Within PBEsol+DMFT, HfTiLi2 (space group P4mm) is found to have a calculated band gap of 0.00 eV.
Within HISS+SOC, KCdSbCl6 (space group P312) is found to have a V/N of 31.4 A^3/atom.
Within SOGGA, MnGa (space group P2<sub>1</sub>3, no. 198) (pressurized to 15 GPa) is found to have a net magnetization of 0.81 μB/atom.
Within r2SCAN+rVV10, Y2Sc2InN5 (space group Immm) is found to have a calculated direct band gap of 1.098 eV.
MnNi<sub>5</sub> (space group Cmmm, no. 65) was studied in r²SCAN, where its ΔE<sub>f</sub> equals -0.13 eV/atom.
NbTiSi<sub>2</sub> (space group Amm2, no. 38) was studied in r²SCAN, where its electron-phonon resistivity at 300 K equals 27.5 μΩ-cm.
Within LDA, Mg2CdZn2S5 (space group I-4m2) (+3% biaxial strain in the (001) plane) is found to have a V/N of 21.6 A^3/atom.
InAl<sub>2</sub>NP<sub>2</sub> (space group I-4m2, no. 119) (+1.5% [100]/[001] shear strain) was studied in GGA-PBEsol, where its strain energy equals 0.634 meV atom⁻¹ and its stress in shear equals 0.765 GPa.